First-principles data

Task: estimate the r2SCAN+SOC result for the point defect Pb(In) (4-fold site) in orthorhombic MgLa2Zn4In3 [C222] (1 of 9 replaced) (remark: doubtful: it includes the strain energy of another functional's geometry).
Answer: substitution energy E_sub 0.22 eV

Q: What does hybrid DFT (HSE06) give for the point defect In(Nb) in cubic NbCo2 [Fd-3m] (1 of 8 replaced) (remark: doubtful: it includes the strain energy of another functional's geometry)?
A: The substitution energy E_sub is -10.08 eV.

Q: What does DFT (PBEsol) give for the point defect N(O) in tetragonal spinel nickel rhodite (1 of 16 replaced)?
A: The substitution energy E_sub is 1.92 eV.

Task: estimate the DFT-LDA result for the point defect Pb(Ag) (site 2 of 4) in orthorhombic AgAl [Fmm2] (1 of 12 replaced) (remark: doubtful: it includes the strain energy of another functional's geometry).
Answer: substitution energy E_sub 1.35 eV

Q: What does DFT (r2SCAN) give for the point defect As(In) in trigonal InSb (indium antimonide) [P3m1] (1 of 18 replaced)?
A: The substitution energy E_sub is 1.57 eV.

Task: estimate the DFT (r2SCAN) result for the point defect Se(O) (next to 3 Nb) in R-niobium pentoxide (1 of 30 replaced).
Answer: substitution energy E_sub 5.00 eV

Task: estimate the hybrid DFT (HSE06) result for the point defect Ge(Al) in tetragonal Cu2GaAlTe4 [I-4] (1 of 4 replaced) (remark: doubtful: it includes the strain energy of another functional's geometry).
Answer: substitution energy E_sub 2.00 eV

Task: estimate the MACE-MPA-0 (machine-learned potential) result for the point defect Pd(Rh) in tetragonal HfRhCoIn [I-4m2] (1 of 8 replaced).
Answer: substitution energy E_sub 0.38 eV

Q: What does DFT-LDA give for the point defect In(Hf) in cubic La2Hf3O9 [I23] (1 of 6 replaced) (remark: doubtful: it includes the strain energy of another functional's geometry)?
A: The substitution energy E_sub is 8.24 eV.

Q: What does PET-OMat-S (machine-learned potential) give for Ga substituting for Si (site 1 of 3) in TiCo6Si6 [P-31m] (1 in 18)?
A: The substitution energy E_sub is 0.94 eV.

Q: What does SevenNet-0 (machine-learned potential) give for the point defect Ga(Al) (site 3 of 3) in tetragonal BaSc4Al5 [P4/mmm] (1 of 20 replaced)?
A: The substitution energy E_sub is -0.36 eV.

Task: estimate the DFT (r2SCAN) result for the point defect Ge(Sb) in monoclinic MgPt7Sb2P2 [C2/m] (1 of 8 replaced).
Answer: substitution energy E_sub 0.58 eV

Task: estimate the DFT (PBEsol) result for the point defect Al(Ga) in trigonal Y3NiIn2Ga3 [P31m] (1 of 9 replaced).
Answer: substitution energy E_sub -0.02 eV

Q: What does DFT (PBEsol) give for Bi substituting for Nb in Sr2AlNbO6 [Fm-3m] (1 in 4)?
A: The substitution energy E_sub is 7.77 eV.

Task: estimate the PBEsol+D3(BJ) result for the point defect Sb(P) in montebrasite (LiHAlPO5) (1 of 4 replaced) (remark: doubtful: it includes the strain energy of another functional's geometry).
Answer: substitution energy E_sub 5.46 eV

Q: What does r2SCAN+rVV10 give for Ni substituting for Pd (4-fold site) in La2Pd3IrSn4 [C222] (1 in 9) (remark: doubtful: it includes the strain energy of another functional's geometry)?
A: The substitution energy E_sub is 0.75 eV.